Simulation summary

* interstitial H in amorphous In-Ga-Mg oxide (In:Ga:Mg = 1:1:1), charge +1, as a hydroxyl whose O is bonded to Mg at 2.04 Å, In at 2.19 Å, In at 2.51 Å, with the next O 2.0 Å from H: DFT-r2SCAN (remark: a learned potential made the glass; this method's wavenumbers just missed their lab check) O-H stretching mode frequency (harmonic) 3498 cm⁻¹, d_O-H 0.978 Å, Bader charge of H 0.58 e
* hafnium oxide, Hf PKA, monoclinic baddeleyite structure, axes a < b < c, β = 99°, bonded to 7 O, 192-atom cell at 0 K, kicked along [-1 -0.09 0.02], 47° from pointing at a bonded neighbour, on a line that passes 0.8 Å from the O atom 3.5 Å ahead, one trajectory after a recoil of 51.4 eV: r²SCAN molecular dynamics E_kin of the PKA at 8.85 fs 46.84 eV, E_kin of the PKA at 13.48 fs 42.48 eV, E_kin of the PKA at 18.3 fs 39.00 eV, E_kin of the PKA at 28.62 fs 30.55 eV, E_kin of the PKA at 40.91 fs 21.18 eV, E_kin of the PKA at 62.33 fs 8.91 eV
* adsorbate-free Si(001)-(2×1), reaction SnH4(g) → SnH3* + H* (dissociative adsorption) at the two atoms of one dimer (bare Si and bare Si), 2.36 nm² cell: transition-state theory on rev-vdW-DF2//r²SCAN+rVV10 (remark: r2SCAN+rVV10 missed its lab check on barriers; a barrierless path may exist) lg(k/s⁻¹), adsorbed state → TS, at 400 °C 11.2, lg(k/s⁻¹), adsorbed state → TS, at 600 °C 11.3, lg(k/s⁻¹), adsorbed state → TS, at 800 °C 11.5, lg(k/s⁻¹), adsorbed state → TS, at 1000 °C 11.5
* 4H-silicon carbide, P–C complex (P_Si–C_i), in its lowest form at each charge: DFT-HSE06 (remark: not checked against measurements) lowest eigenvalue of the elastic dipole tensor in charge state 0 (positive for lattice expansion) 1.7 eV, second-largest principal component of the elastic dipole tensor for charge state 0 (positive if the defect expands the lattice) 4.7 eV, largest principal value of the elastic dipole tensor in charge state 0 (positive for lattice expansion) 35.3 eV
* otherwise hydrogen-terminated Ge(110) surface, reaction Si(SiH3)4(g) → Si(SiH3)3* + SiH3* (dissociative adsorption) at two bonded surface atoms (bare Ge and bare Ge), 1.36 nm² cell: transition-state theory on r²SCAN+rVV10 (remark: this method missed its lab check on barriers) lg(k/s⁻¹), adsorbed state → TS, at 300 °C 4.6, lg(k/s⁻¹), adsorbed state → TS, at 400 °C 5.8, lg(k/s⁻¹), adsorbed state → TS, at 500 °C 6.7
* the transition state in the aqueous cleavage of the Y-O bond of Y(OH)F(H2O)-OY(OH)2(H2O) (a cluster model of Y2O3) by water, 3 further explicit waters, in pure water, hydrolysis; at this point: Y-O breaks: B3LYP-D4/C-PCM imaginary frequency magnitude 120 cm⁻¹
* α-quartz SiO2(0001) with 9.7 geminal silanols per nm², surface O atom (bonded to 2 Si, and to C of the adsorbate; 1.4 Å below the adsorbate-free surface's top heavy atom) beside intact adsorbed CH2, coverage 0.70 per nm²: r²SCAN ΔSCF on r²SCAN+rVV10 geometries (remark: its lab check passed, but had no case like this; at best metastable, as a reacted form is lower) EB(O 1s) (adsorbate-free surface E_vac = 0, calibrated to one experimental line) 540.10 eV, ΔEB(O 1s) relative to the substrate line 2.09 eV, O 1s CLS in the initial-state approximation, relative to the substrate peak 2.39 eV, core-hole screening contribution to the O 1s BE shift relative to the substrate signal -0.30 eV
* In-Ga-Zn oxide (amorphous, 2:1:1 metal atomic ratio), In atom (bonded to 6 O at 2.12 to 2.30 Å), defect-free, quenched sample 8: HSE06 on r²SCAN geometries (remark: such values missed their lab check, which had only other elements; a learned potential made the glass) nuclear quadrupole interaction constant C_Q(¹¹⁵In) -104 MHz
* the reactant complex of the gas-phase ligand exchange Sc(Me-amd)Cp2 + AlCl3 → Sc(Me-amd)CpCl + AlCpCl2, singlet; Me-amd: N,N'-dimethylacetamidinate: PW6B95-D3(BJ)//ωB97X-D3(BJ) (remark: not checked against measurements) relative enthalpy ΔH at 298 K (isolated reactants taken as zero) -185.2 kJ/mol
* SiBCN glass (H atomic fraction 8%, model stoichiometry Si28B24N54C8H10), one NO molecule: transition-state theory on r²SCAN+rVV10 (remark: not checked against measurements; the glass is a bond-switching model; the search can miss sites where the gas takes an electron or reacts; for the intact gas, which may also react with the glass; may be too low, as a cell with no path isn't counted; uncertain by an order of magnitude or more; a real film may be far more permeable; in some cells what the saddle joins is unconfirmed, or the barrier is only a lower bound for its path, or the top is approximate, as no saddle converged) 4-cell median of log₁₀ permeability at 200 °C in the dilute limit, with permeability in mol·m/(m²·s·Pa) -23.8, 4-cell median of log₁₀ permeability at 400 °C in the dilute limit, with permeability in mol·m/(m²·s·Pa) -21.3
* amorphous ternary oxide containing gallium and zinc in a mole ratio of 1 to 5, Zn atom (bonded to 4 O; 3.86 Å from the defect) at an O vacancy holding one H (charge +1; as H on metal; the missing O was bonded to 1 Ga and 2 Zn; nearest metals Zn at 1.7 Å, Zn at 1.9 Å, Ga at 2.4 Å, Zn at 2.8 Å and Zn at 2.8 Å): DFT-r2SCAN (remark: not checked against measurements; a learned potential made the glass; without the cell's charged background, about 0.2 eV higher per unit of positive charge; with the core hole its sign may differ) initial-state ΔBE(Zn 1s) vs. the Zn mean in the defect-free film -0.08 eV, initial-state chemical shift of the Zn 1s XPS binding energy from the same atom's defect-free value 0.14 eV
* boron diffusing along a symmetric Σ3 (111)[1-10] tilt boundary in FCC iridium: DFT-r2SCAN (remark: this method missed its lab check) ΔE for moving the solute from its most stable bulk Ir site to the segregation site (negative = downhill) 0.03 eV
* zinc blende gallium arsenide (F-43m), Te–vacancy complex (Te_As–V_As), net spin 0 μB at charge +2 and 1 μB at charge +1: r²SCAN + one-dimensional multiphonon theory with HSE06 coupling (remark: one charge is never the lowest (negative U); one vibration describes it poorly; such values missed their lab check badly, and real capture can be far faster) direct multiphonon-emission cross section for valence-band hole capture at room temperature, q = +1 3.3e-15 cm²
* substrate-free Hf0.5Zr0.5O2 film with a thickness of 8 cation layers, cut parallel to the (101) plane of the polar Pca21 crystal, polar axis c, Hf and Zr in alternate planes, at -3% biaxial strain, bare: PBEsol on r²SCAN+rVV10 geometries (remark: not checked against measurements; includes the effect of the field from its faces' net charge; it may have no barrier to the lower form; only metastable) slab excess energy over the equally strained bulk, divided by the combined area of both faces 1.890 J/m^2, relative energy (unstrained monoclinic P21/c bulk taken as zero) 635.0 meV per cation
* SiHCl3(ads) → SiHCl2(ads) + Cl(ads) on Mo3Si(110) (Si termination, Br precoverage 7.4 nm⁻²), 1.35 nm² cell: rev-vdW-DF2 (remark: this method missed its lab check on clean surfaces' barriers; the barrier may be too high, as the path starts above the reactants' lowest state; the layer rearranges into a higher form than its reference, and a lower one may exist; a lower path may have been missed) activation energy from the adsorbed reactant 2.23 eV, transition-state energy referenced to the vapor-phase reactant 1.91 eV
* regular Ge-Ge bond with added H and OH near the interface of GeO2 on Ge(001), 1.1 Å into the Ge from interface 1: HISS (remark: one site in one model; a lower structure may be missing; not checked against measurements) binding energy (positive if bound) relative to a free H atom and a free OH radical (charge 0 before and after) 4.91 eV, binding energy (positive if bound) relative to a free H atom and a free OH radical (Fermi level at the VBM of Ge) 4.91 eV, binding energy (positive if bound) relative to a free H atom and a free OH radical (Fermi level at mid-gap of Ge) 4.91 eV, binding energy (positive if bound) relative to a free H atom and a free OH radical (Fermi level at the CBM of Ge) 4.91 eV
* molybdenum (Im-3m), pair of an off-centre F in a vacant Mo site and a substitutional S on the Mo site, 108-site supercell: PBEsol on rescaled r²SCAN geometries (remark: the same calculation in r2SCAN missed its lab check on indium's pairs in Cu and Ag; may include binding to the vacancy beside F; the two sharing one site, which wasn't tried, may be lower) E_bind for the most energetically favourable geometry found (positive if bound) 1.109 eV
* In-Ga-Zn oxide (amorphous, 1:4:1 metal atomic ratio), Zn atom (bonded to 4 O; 3.59 Å from the defect) at an O vacancy (charge +2; the missing O was bonded to 1 In and 3 Ga; nearest metals Ga at 2.1 Å, Ga at 2.2 Å, Ga at 2.3 Å, In at 2.5 Å and Ga at 3.1 Å): DFT-r2SCAN (remark: not checked against measurements; a learned potential made the glass; includes a lasting rearrangement of the glass; without the cell's charged background, about 0.2 eV higher per unit of positive charge; with the core hole its sign may differ) initial-state ΔBE(Zn 1s) vs. the Zn mean in the defect-free film 0.19 eV, initial-state chemical shift of the Zn 1s XPS binding energy from the same atom's defect-free value 0.20 eV
* SiH2I2(a) → SiHI2(a) + H(a) on Si-terminated t-WSi2(112) predosed to a coverage of 8.0 Cl atoms/nm², 1.24 nm² cell: rev-vdW-DF2 (remark: this method missed its lab check on clean surfaces' barriers; the layer has a lower arrangement that the search missed; the surface itself rearranges; counts from the reactant's rearranged layer; the top may be too high, as its layer is in a higher form than the reactant's; may include a further rebuilding of the surface; no saddle was found on the path) Ea,app along the proposed path (gas-phase reactant as reference) 0.91 eV, gas-referenced peak energy of the proposed pathway relative to that on the bare surface 1.36 eV
* rutile titanium dioxide, W substituting for Ti, net spin 0 μB at charge +2 and 1 μB at charge +1: DD-r²SCAN (remark: depends on the cell's size; the host also self-traps holes; from an extrapolated curve; such barriers missed their lab check, and real ones can be far lower) Marcus activation energy for hole capture by the defect in charge state +1 1.12 eV
* In-Ga-Zn oxide (amorphous, 3:1:1 metal atomic ratio), Zn atom (bonded to 4 O; 2.76 Å from the defect) at interstitial H (charge -1; as a hydroxyl; nearest metals Ga at 2.5 Å, In at 2.6 Å, In at 2.7 Å, Zn at 2.8 Å and In at 2.8 Å): DFT-r2SCAN (remark: not checked against measurements; a learned potential made the glass; it may ionize in a larger cell; metals trap two of the electrons, and in HSE06 such forms are almost never as stable as charge +1; without the cell's charged background, about 0.2 eV higher per unit of positive charge; with the core hole its sign may differ) initial-state ΔBE(Zn 1s) vs. the Zn mean in the defect-free film 0.78 eV, initial-state chemical shift of the Zn 1s XPS binding energy from the same atom's defect-free value 0.35 eV
* tetragonal P42/nmc HfO2 with Mg and Nb substituting 6.25% and 12.5% of the cations, respectively, stress-free, one quasi-random Hf26Nb4Mg2O64 cell: r²SCAN+rVV10 (remark: the tetragonal cell is distorted, and is tetragonal only on average) cell volume normalised by the number of cation sites 32.85 Å^3
* insertion RuOF4(g) + SiCl2(g) → RuO(SiCl2F)F3(g): ωB97X-D3(BJ) (remark: a species has a lower, rearranged form) Hirshfeld partial charge on Ru in the reaction product 0.76 e, Hirshfeld partial charge on Si in the reaction product 0.35 e
* tetragonal P42/nmc Hf0.5Zr0.5O2 with Ga and P substituting 6.25% and 6.25% of the cations, respectively, stress-free, one quasi-random Hf14Zr14Ga2P2O64 cell: DFT-r2SCAN (remark: not checked against measurements; the tetragonal cell is distorted, and is tetragonal only on average) minimum pseudocubic lattice parameter 5.054 Å, length of the middle pseudocubic axis 5.083 Å, maximum pseudocubic lattice parameter 5.219 Å